First-principles data

[LC-ωPBE-D3(BJ)/SMD//B3LYP-D4] aqueous reaction with reactants H2O2 and Ge(OH)3(OSiH3) and products Ge(OH)3(OOH) and SiH3(OH), solutes in molecular (undissociated) form, 1 M in pure water, implicit solvation only (remark: checked against only a few measurements): Gibbs energy of reaction at 25 °C = 25.4 kJ/mol
[ωB97M-V/C-PCM//B3LYP-D4] process HF + V(O)(OH)2(OV(O)(OH)2) → V(O)F(OH)2 + V(O)(OH)3 in the aqueous phase, solutes in molecular (undissociated) form, 1 M in pure water, implicit solvation only (remark: checked against only a few measurements): Gibbs energy of reaction at 25 °C = -19.0 kJ/mol
[PBE0-D3(BJ)/SMD//B3LYP-D4] aqueous reaction HF + H16Si10 (SMILES [SiH2]1[SiH]2[SiH2][SiH]3[SiH2][SiH]1[SiH2][SiH]([SiH2]2)[SiH2]3) → H15FSi10 (SMILES F[SiH]1[SiH]2[SiH2][SiH]3[SiH2][SiH]([SiH2]2)[SiH2][SiH]1[SiH2]3) + H2, solutes in molecular (undissociated) form, 1 M in pure water, implicit solvation only (remark: checked against only a few measurements; the continuum hydrates HF too weakly): Gibbs energy of reaction at 25 °C = -65.8 kJ/mol
[ωB97M-V/C-PCM//B3LYP-D4] aqueous reaction with reactants H2O and B(OH)2(NHSiH3) and products SiH3(NH2) and B(OH)3, solutes in molecular (undissociated) form, 1 M in pure water, implicit solvation only (remark: checked against only a few measurements): Gibbs energy of reaction at 25 °C = -29.8 kJ/mol
[r2SCAN-D4/SMD//B3LYP-D4] aqueous reaction H3PO4 + Zn(OH)(OIn(OH)2(H2O))(H2O)2 → Zn(OH)(OP(O)(OH)2)(H2O)2 + In(OH)3(H2O), solutes in molecular (undissociated) form, 1 M in pure water, implicit solvation only (remark: checked against only a few measurements): Gibbs energy of reaction at 25 °C = -7.5 kJ/mol
[ωB97M-V/SMD//B3LYP-D4] the aqueous reaction HF + GeHF(GeH3)2 → GeF2(GeH3)2 + H2, undissociated molecules at 1 mol/L in pure water, no explicit solvent (remark: checked against only a few measurements; the continuum hydrates HF too weakly): Gibbs energy of reaction at 25 °C = -46.9 kJ/mol, electronic energy of reaction = -43.3 kJ/mol
[r2SCAN-D4/SMD//B3LYP-D4] the aqueous reaction HF + SiF3(OS(O)2(OH)) → SiF4 + H2SO4, undissociated molecules at 1 mol/L in pure water, no explicit solvent (remark: checked against only a few measurements; the continuum hydrates HF too weakly): Gibbs energy of reaction at 25 °C = -63.9 kJ/mol
[PBE0-D3(BJ)/SMD//B3LYP-D4] aqueous reaction with reactants CH3C(O)OOH and GeH2F(GeH3) and products CH3COOH and GeH2F(OGeH3), solutes in molecular (undissociated) form, 1 M in pure water, implicit solvation only (remark: checked against only a few measurements): Gibbs energy of reaction at 25 °C = -352.0 kJ/mol
[ωB97M-V/C-PCM//B3LYP-D4] process HCl + Sn(OH)2(CH3)(OSn(OH)3) → Sn(OH)3(CH3) + SnCl(OH)3 in the aqueous phase, solutes in molecular (undissociated) form, 1 M in pure water, implicit solvation only (remark: checked against only a few measurements): Gibbs energy of reaction at 25 °C = -52.4 kJ/mol
[DLPNO-CCSD(T)/CBS//B3LYP-D4 plus ωB97M-V/SMD solvation] conversion of SiF3(Si(SiH3)3) and H2O into SiF3(OH) and SiH(SiH3)3 in water, solutes in molecular (undissociated) form, 1 M in pure water, implicit solvation only (remark: checked against only a few measurements): Gibbs energy of reaction at 25 °C = -107.5 kJ/mol
[ωB97M-V/C-PCM//B3LYP-D4] process HF + Sn(OH)2(CH3)(OSn(OH)2(CH3)) → SnF(OH)2(CH3) + Sn(OH)3(CH3) in the aqueous phase, solutes in molecular (undissociated) form, 1 M in pure water, implicit solvation only (remark: checked against only a few measurements): Gibbs energy of reaction at 25 °C = -39.1 kJ/mol
[r2SCAN-D4/SMD//B3LYP-D4] aqueous reaction with reactants H2O2 and GeH2(OH)(GeH3) and products H2O and GeH2(OOH)(GeH3), solutes in molecular (undissociated) form, 1 M in pure water, implicit solvation only (remark: checked against only a few measurements): Gibbs energy of reaction at 25 °C = 4.1 kJ/mol
[r2SCAN-D4/SMD//B3LYP-D4] aqueous reaction H2O + Si(OH)3(OSiF2(OSi(OH)3)) → Si(OH)4 + Si(OH)3(OSiF2(OH)), solutes in molecular (undissociated) form, 1 M in pure water, implicit solvation only (remark: checked against only a few measurements): Gibbs energy of reaction at 25 °C = 6.2 kJ/mol
[LC-ωPBE-D3(BJ)/SMD//B3LYP-D4] aqueous reaction with reactants HF and SiH(GeH3)2(SiH3) and products SiF(GeH3)2(SiH3) and H2, solutes in molecular (undissociated) form, 1 M in pure water, implicit solvation only (remark: checked against only a few measurements; the continuum hydrates HF too weakly): Gibbs energy of reaction at 25 °C = -63.5 kJ/mol
[r2SCAN-D4/SMD//B3LYP-D4] the aqueous reaction HCl + In(OH)2(OInF(OH)(H2O))(H2O) → InFCl(OH)(H2O) + In(OH)3(H2O), undissociated molecules at 1 mol/L in pure water, no explicit solvent (remark: checked against only a few measurements): Gibbs energy of reaction at 25 °C = -43.6 kJ/mol
[PBE0-D3(BJ)/SMD//B3LYP-D4] process HCl + Zr(OH)3(OSi(OH)3) → Si(OH)4 + ZrCl(OH)3 in the aqueous phase, solutes in molecular (undissociated) form, 1 M in pure water, implicit solvation only (remark: checked against only a few measurements): Gibbs energy of reaction at 25 °C = -32.3 kJ/mol
[r2SCAN-D4/SMD//B3LYP-D4] the aqueous reaction HCl + GeH2(OH)(GeH3) → H2O + GeH2Cl(GeH3), undissociated molecules at 1 mol/L in pure water, no explicit solvent (remark: checked against only a few measurements): Gibbs energy of reaction at 25 °C = -51.5 kJ/mol
[PBE0-D3(BJ)/SMD//B3LYP-D4] aqueous reaction H2O + [PH(O)2(OPH(O)2)]²⁻ → [PH(O)2(OH)]⁻ + [PH(O)2(OH)]⁻, solutes in molecular (undissociated) form, 1 M in pure water, implicit solvation only (remark: checked against only a few measurements; continuum solvation is poor at so high a charge): Gibbs energy of reaction at 25 °C = -13.1 kJ/mol
[DLPNO-CCSD(T)/CBS//B3LYP-D4 plus ωB97M-V/SMD solvation] aqueous reaction with reactants CH3C(O)OOH and GeHF(GeH3)2 and products CH3COOH and GeF(OH)(GeH3)2, solutes in molecular (undissociated) form, 1 M in pure water, implicit solvation only (remark: checked against only a few measurements): Gibbs energy of reaction at 25 °C = -386.2 kJ/mol
[ωB97M-V/SMD//B3LYP-D4] the aqueous reaction Cl2 + GeH2(GeH3)2 → GeH2Cl(GeH3) + GeH3Cl, undissociated molecules at 1 mol/L in pure water, no explicit solvent (remark: checked against only a few measurements): Gibbs energy of reaction at 25 °C = -303.7 kJ/mol, electronic energy of reaction = -302.8 kJ/mol
[DLPNO-CCSD(T)/CBS//B3LYP-D4 plus ωB97M-V/SMD solvation] the aqueous reaction HF + Si(OH)2(OSiH3)2 → SiH3(OH) + SiF(OH)2(OSiH3), undissociated molecules at 1 mol/L in pure water, no explicit solvent (remark: checked against only a few measurements; the continuum hydrates HF too weakly): Gibbs energy of reaction at 25 °C = -25.6 kJ/mol
[LC-ωPBE-D3(BJ)/SMD//B3LYP-D4] aqueous reaction with reactants Si(CH3)(OSiH3)3 and H2O and products Si(OH)(CH3)(OSiH3)2 and SiH3(OH), solutes in molecular (undissociated) form, 1 M in pure water, implicit solvation only (remark: checked against only a few measurements): Gibbs energy of reaction at 25 °C = 8.6 kJ/mol
[PBE0-D3(BJ)/SMD//B3LYP-D4] the aqueous reaction H2O + H8OSi4 (SMILES O[SiH]1[SiH2][SiH2][SiH2]1) → SiH(OH)2(SiH2SiH2SiH3), undissociated molecules at 1 mol/L in pure water, no explicit solvent (remark: checked against only a few measurements): Gibbs energy of reaction at 25 °C = -109.8 kJ/mol
[r2SCAN-D4/SMD//B3LYP-D4] process HF + Si(OH)3(OIn(OH)2(H2O)) → Si(OH)4 + InF(OH)2(H2O) in the aqueous phase, solutes in molecular (undissociated) form, 1 M in pure water, implicit solvation only (remark: checked against only a few measurements; the continuum hydrates HF too weakly): Gibbs energy of reaction at 25 °C = -31.3 kJ/mol